DFT results

Q: What does PW91 give for a substitutional Cu dopant (Cu_Ir) in fcc Ir (space group Fm-3m) (1 in 27) (remark: doubtful: it includes the strain energy of another functional's geometry)?
A: The ΔE_sub is 0.74 eV.

Q: What does PBEsol+D3(BJ) give for Cd substituting for Ag in rock-salt AgCl (space group Fm-3m) (1 in 16) (remark: doubtful: it includes the strain energy of another functional's geometry)?
A: The ΔE_sub is 0.09 eV.

Task: estimate the MACE-MPA-0 (machine-learned potential) result for a S-on-P substitution (S_P) in Al4PAs3 (space group Pmm2) (under -2.4% of biaxial strain in the (001) plane, 1 in 4).
Answer: ΔE_sub -0.52 eV

Task: estimate the LDA result for a Zn-on-In substitution (Zn_In) in InGaO3 II (1 in 6).
Answer: ΔE_sub 2.62 eV

Task: estimate the LDA result for a Ti-on-Sb substitution (Ti_Sb) (site 2 of 3) in GeBiSb3Se7 (space group P3m1) (1 in 12) (remark: doubtful: it includes the strain energy of another functional's geometry).
Answer: ΔE_sub -1.58 eV

Q: What does PBEsol give for a Bi-on-Cd substitution (Bi_Cd) in pyrochlore Cd2Ta2O7 (1 in 8) (remark: doubtful)?
A: The ΔE_sub is 0.39 eV.

Task: estimate the r2SCAN result for Sb substituting for Si (site 2 of 2) in R8 Si (space group R-3) (1 in 32) (remark: doubtful).
Answer: ΔE_sub 1.01 eV

Q: What does PBE give for a N-on-O substitution (N_O) (next to 4 Li and 2 Ti) in LiTiO2 (space group P4/mmm) (1 in 16)?
A: The ΔE_sub is 3.15 eV.